First-principles data

| formula | symmetry | functional | result |
|---|---|---|---|
| Al$_7$Ag$_2$Y$_3$ | R-3m | DFT-HSE06 | elastic constant C$_{33}$ 179.5 GPa; elastic constant C$_{44}$ 59.24 GPa; polycrystalline Poisson's ratio ν (Hill average) 0.217 |
| SnIrMg | P4/nmm | DFT-PBEsol | elastic constant C$_{33}$ 168.9 GPa; elastic constant C$_{44}$ 11.42 GPa; polycrystalline Poisson's ratio ν (Hill average) 0.345 |
| Nb$_2$CSi | P6$_3$/mmc | DFT-PBEsol | elastic constant C$_{33}$ 334.4 GPa; elastic constant C$_{44}$ 198.6 GPa; polycrystalline Poisson's ratio ν (Hill average) 0.274; longitudinal wave speed c$_L$ in a polycrystal 7.423 km/s; aggregate shear-wave velocity V$_S$ 4.143 km/s; Θ$_D$ (elastic) 574.8 K |
| La$_2$CaO$_2$ | I4/mmm | DFT (LDA) | elastic constant C$_{33}$ 32.57 GPa; elastic constant C$_{44}$ 10.20 GPa; polycrystalline Poisson's ratio ν (Hill average) 0.264; longitudinal wave speed c$_L$ in a polycrystal 3.730 km/s; aggregate shear-wave velocity V$_S$ 2.112 km/s; Θ$_D$ (elastic) 227.2 K |